Computed values

Task: estimate the r2SCAN+U, scaled to measurement result for SrCdB2O5 in P21/c.
Answer: photoluminescence (PL) emission energy of divalent manganese from r2SCAN with a Hubbard U correction 1.89 eV

Task: estimate the DFT-HSE06 result for Cs2 In2 Se6 Si1 in I4/mcm.
Answer: theoretical bandgap energy 3.20 eV

Task: estimate the DFT-r2SCAN result for Pb3HgRu4O14 in C2.
Answer: mass density 8.65 g cm⁻³, formation energy with respect to competing phases 17 meV atom⁻¹, E_coh 4.48 eV/atom and DOS at the Fermi level 0.15 per eV per atom

Task: estimate the r2SCAN+rVV10 result for Cs1 In16 Ni18 Rb1 Sb4 in R3m.
Answer: E_f -0.24 eV/atom

Q: What does DFT-r2SCAN give for Lu2(CN2)3 (lutetium carbodiimide) in R-3c?
A: The E_f is -0.92 eV/atom.

Task: estimate the DFT-PBEsol result for CsNdNb2O7 in Pmc21.
Answer: E_f -2.88 eV/atom

Task: estimate the DFT-r2SCAN result for Zr3AlO (zirconium aluminum oxide) in Cmcm.
Answer: E_f -1.42 eV/atom

Task: estimate the DFT-PBEsol result for Re23OsAl24Si24 in Amm2 (compare: mixture).
Answer: band gap calculated with the PBEsol functional 0.00 eV

Q: What does DFT-r2SCAN give for the La-Co-Al compound LaCo2Al2 in I4/mmm?
A: The volume per atom is 17.0 Å³ per atom.

Task: estimate the DFT-r2SCAN result for the Mn-Ir-Pd compound Mn3Ir3Pd2 in P4mm.
Answer: incompressibility 194 GPa

Q: What does DFT-HSE06 give for HfGeO4 (hafnium germanate) in I41/amd?
A: The theoretical direct gap E_g^dir is 6.29 eV and the mass density is 7.51 g cm⁻³.

Q: What does DFT-r2SCAN give for β-trilithium tantalate in C2/c?
A: The lowest energy change on exchanging the positions of two dissimilar atoms is 1.70 eV.

Q: What does DFT-HSE06 give for InGa3Sb4 (indium gallium antimonide) in Pmn21?
A: The theoretical bandgap energy is 0.55 eV.
Experiment gives Ga0.75In0.25Sb (alloy, F-43m) a band gap of 0.5 eV (polycrystal, 300 K, electrical and optical).

Q: What does r2SCAN+rVV10 give for the (100) facet of Ag2 Ba1 Ge1 S4 in I-42m?
A: The specific surface energy is 0.50 J m⁻².

Task: estimate the DFT-r2SCAN result for Hf4AsN4Te in Pmmm.
Answer: volume per atom 18.3 Å³ per atom

Q: What does r2SCANh give for La8 O32 Pt1 Ta6 U1 in P1?
A: The net magnetic moment μ is 0.00 μ_B/atom.

Task: estimate the DFT-r2SCAN result for the Sc-Mg-Pb compound Sc2Mg3Pb3 in P63/mcm.
Answer: mass density 6.49 g cm⁻³, formation energy with respect to competing phases 36 meV atom⁻¹, E_coh 3.02 eV/atom and DOS at the Fermi level 0.26 per eV per atom

Task: estimate the DFT-r2SCAN result for the (11-22) surface of ThNi2 in P6/mmm (no spin).
Answer: workfunction 3.33 eV

Task: estimate the DFT-r2SCAN result for S16 Sb1 Ti9 in P-3m1.
Answer: mass density 3.47 g cm⁻³, formation energy with respect to competing phases 41 meV atom⁻¹, E_coh 4.99 eV/atom and DOS at the Fermi level 0.55 per eV per atom

Q: What does DFT-r2SCAN give for Ce3 N4 Si1 in I4/mcm?
A: The mass density is 7.03 g cm⁻³, the formation energy with respect to competing phases is 104 meV atom⁻¹, the E_coh is 5.96 eV/atom and the DOS at the Fermi level is 0.57 per eV per atom.

Task: estimate the r2SCAN+rVV10 result for F6 Pb4 S1 in R-3m.
Answer: G 24 GPa and E-modulus 65 GPa

Q: What does DFT-r2SCAN give for the Ba-Ru-Ga compound Ba3Ru4Ga12 in P4/mmm?
A: The volume per atom is 23.3 Å³ per atom.

Task: estimate the r2SCAN+rVV10 result for Na3La4AgTe8 in R-3m (no spin).
Answer: mass density 5.45 g cm⁻³ and E_coh 4.21 eV/atom

Q: What does DFT-PBEsol give for V5Se8 (vanadium selenide) in P-1?
A: The volume per atom is 17.8 Å³ per atom.